According to rev-vdW-DF2, C2H5 adsorbed on Mo(110) precovered with 3.6 PF3 per nm² (1.12 nm² cell) has a nearest-neighbour C_ads–Mo_surf distance of 2.25 Å, a nearest-neighbour H_ads–Mo_surf distance of 2.03 Å, a maximum C–H bond distance in the adsorbate of 1.17 Å and a length of the C–C bond in the adsorbed state of 1.52 Å.